DFT results

With LDA, we obtain for Bi2FeY6 (space group P-62m) a V/N of 26 Å3/atom.
With r2SCAN, we obtain for bcc Cu (at 2 GPa) a lattice constant a of 2.830 angstrom, a D_calc of 9.307 g/cm^3, a ⟨d_NN⟩ of 2.451 angstrom and an average Cu-site bond length (8 nearest neighbors) of 2.451 angstrom. Experimentally, Cu (phase not stated) at ambient pressure has a density of 8.95 g/cm³ (4.2 K, OFHC).
With HSE06, we obtain for HfMoSn2Se8 (space group C2/m) (-0.75% biaxial strain in the (010) plane) a maximum spin magnetic moment on a single atom of 1.669 μB.
With HSE06, we obtain for UCs2O2I4 (space group C2/m) a calculated lowest direct band-gap energy E_dir of 2.430 eV.
With r2SCAN, we obtain for PdZrGe (space group P-6m2) a polycrystalline longitudinal sound velocity of 5.266 km s⁻¹, a transverse sound velocity v_t of the polycrystalline aggregate of 2.761 km s⁻¹ and an elastic Debye temperature θ_D of 356.0 K.
With PET-OMat-S (machine-learned potential), we obtain for Zn2MgCa3N2Sb2 (space group Pm) an incompressibility of 44 GPa.
Calculations on Zn4AuCdCa2 (space group Pm) with PET-MAD-S 1.6 (machine-learned potential) (remark: without LO-TO splitting) yield an ω_max(Γ) of 206 cm^-1.
With r2SCAN, we obtain for NiMgO2 (space group Pmmm) a m_e* of 1.16 m0.
Calculations on purple plague (AuAl2) (space group Fm-3m) (+3% shear strain between [001] and [110]) with PBEsol yield a reflectance (589 nm) of 23.88 %, a real refractive index (589 nm) of 1.981, a 589 nm extinction coefficient of 1.234, a real refractive index (193 nm) of 0.719 and a 193 nm extinction coefficient of 2.000.
Calculations on AlInO3 (space group R3c) (-3% biaxial strain in the (10-10) plane) with QSGW yield a calculated lowest direct band-gap energy E_dir of 5.519 eV.
With HISS, we obtain for NiCo2La6 (space group P-31m) a V/N of 33 Å3/atom.
With N12, we obtain for MnAg2MgO4 (space group P2/m) a net spin moment of 0.4 Bohr magnetons per atom.
Calculations on AlGa4P3As2 (space group Imm2) with GFN1-xTB (tight binding) (remark: without LO-TO splitting) yield an ω_max(Γ) of 376 cm^-1.
Calculations on GaMn2VO6 (space group R3) with MACE-MPA-0 (machine-learned potential) yield a V/N of 11 Å3/atom.
Calculations on Hf3PdNi2 (space group P4/mmm) with MACE-MPA-0 (machine-learned potential) yield a V/N of 17 Å3/atom.
Calculations on Ga2B4As3Sb3 (space group P3m1) with r2SCAN yield a formation enthalpy of 0.1 eV atom⁻¹.